Calculated properties

According to HSE06, a defect pair of substitutional sulfur on the oxygen site and a vacancy on the oxygen sublattice (S$_{O}$–V$_{O}$) in monoclinic HfO$_2$ [P2$_1$/c, monoclinic] (charge +1, spin 1/2, on the O site with 3 Hf at a mean 2.08 Å and the O site with 3 Hf at a mean 2.08 Å, about C1 symmetry, nucleus: Hf with 7 O at 2.04 to 2.24 Å, 3.89 Å from the atom with the most spin) has a net spin on the atom (in its Voronoi cell) of 0.006 electrons and a net d spin on the atom (in its PAW sphere) of 0.006 electrons.

According to r2SCAN on HSE06 geometries, Pd on Sn's site in rutile SnO2 [P42/mnm] (charge +1, spin 1/2, about C2v symmetry, nucleus: Sn with 6 O at 2.06 to 2.13 Å, 4.84 Å from the atom with the most spin) has a net spin on the atom (in its Voronoi cell) of 0.000 electrons.

At the HSE06 level, a defect pair of substitutional chlorine on the carbon site and substitutional vanadium on the silicon site in 4H-SiC (4H polytype, charge +1, spin 3/2, on the quasi-cubic site of C and the quasi-cubic site of Si, about Cs symmetry, nucleus: Si with 4 C at 1.85 to 1.93 Å, 2.7 Å from the atom with the most spin, mean of 2 alike) shows a net spin on the atom (in its Voronoi cell) of 0.017 electrons, a net s spin on the atom (in its PAW sphere) of 0.004 electrons, a net p spin on the atom (in its PAW sphere) of 0.001 electrons and a net d spin on the atom (in its PAW sphere) of 0.006 electrons.

According to DD-PBE0 on HSE06 geometries, Hf on Al's site next to Sc on Al's site in wurtzite AlN [P63mc] (charge 0, spin 1/2, about C1 symmetry, nucleus: Hf with 4 N at 2.02 to 2.09 Å, part of the defect, 3.02 Å from the atom with the most spin) has a net spin on the atom (in its Voronoi cell) of 0.271 electrons.

At the PBEsol on HSE06 geometries level, an interstitial titanium atom (Ti$_{i}$) in zinc-blende GaAs [F$\bar{4}$3m, cubic] (charge +1, spin 3/2, about Td symmetry, nucleus: Ga with 4 As at 2.45 to 2.46 Å, 8.39 Å from the atom with the most spin, mean of 24 alike) shows a net spin on the atom (in its Voronoi cell) of 0.002 electrons.

According to HSE06, substitutional iridium on the silicon site (Ir$_{Si}$) in beta-Si$_3$N$_4$ (charge -2, spin 1/2, about C1 symmetry, nucleus: Si with 4 N at 1.63 to 1.77 Å, 3.04 Å from the atom with the most spin) (remark: the ground state is unsure) has a net spin on the atom (in its Voronoi cell) of 0.003 electrons, a net s spin on the atom (in its PAW sphere) of 0.001 electrons, a net p spin on the atom (in its PAW sphere) of 0.002 electrons and a net d spin on the atom (in its PAW sphere) of 0.001 electrons.

At the PBEsol on HSE06 geometries level, a defect pair of substitutional titanium on the zirconium site and a vacancy on the oxygen sublattice (Ti$_{Zr}$–V$_{O}$) in monoclinic ZrO$_2$ (charge -1, spin 1/2, on the O site with 3 Zr at a mean 2.09 Å, about C1 symmetry, nucleus: Ti with 6 O at 2.04 to 2.40 Å, part of the defect and with the most spin) shows a net spin on the atom (in its Voronoi cell) of 0.845 electrons.

At the PBEsol on HSE06 geometries level, substitutional tantalum on the gallium site (Ta$_{Ga}$) in zinc-blende GaP [F$\bar{4}$3m, cubic] (charge 0, spin 1, about Td symmetry, nucleus: P with 4 Ga at 2.35 to 2.36 Å, 5.96 Å from the atom with the most spin, mean of 12 alike) shows a net spin on the atom (in its Voronoi cell) of 0.007 electrons.

According to HSE06, Sr on Hf's site next to Ti on Hf's site in HfZrO4 [Pc] (polar orthorhombic phase, Hf and Zr in alternate (001) planes, charge -1, spin 1/2, about C1 symmetry, nucleus: Ti with 6 O at 1.77 to 2.22 Å, part of the defect, 3.87 Å from the atom with the most spin) (remark: this charge is never the stable one) has a net spin on the atom (in its Voronoi cell) of 0.000 electrons.

At the r2SCAN on HSE06 geometries level, interstitial Ti in diamond cubic Si [Fd-3m] (charge 0, spin 1, about C3v symmetry, nucleus: Si with 4 Si at 2.33 to 2.44 Å and 1 Ti at 2.43 Å, 2.43 Å from the atom with the most spin) (remark: the ground state is unsure) shows a net spin on the atom (in its Voronoi cell) of 0.027 electrons.

According to PBEsol on HSE06 geometries, substitutional cobalt on the silicon site (Co$_{Si}$) in zinc-blende Si$_{0.5}$Ge$_{0.5}$ (an ordered alloy, charge -2, spin 3/2, about Td symmetry, nucleus: Ge with 1 Co at 2.36 Å and 3 Si at 2.39 Å, 2.36 Å from the atom with the most spin, mean of 4 alike) has a net spin on the atom (in its Voronoi cell) of 0.093 electrons.

At the PBEsol on HSE06 geometries level, F on O's site next to F on O's site in θ-Al2O3 [C2/m] (charge +1, spin 1/2, on the O site with 3 Al at a mean 1.83 Å and the O site with 3 Al at a mean 1.79 Å, about C1 symmetry, nucleus: F with 3 Al at 1.84 to 1.98 Å, part of the defect, 1.9 Å from the atom with the most spin) (remark: this charge is never the stable one) shows a net spin on the atom (in its Voronoi cell) of 0.105 electrons.

According to r2SCAN on HSE06 geometries, Sn on C's site next to a vacancy of C in C [Fd-3m] (charge -1, spin 1/2, about C2h symmetry, nucleus: Sn with 6 C at 2.08 to 2.09 Å, part of the defect, 2.09 Å from the atom with the most spin) has a net spin on the atom (in its Voronoi cell) of 0.005 electrons.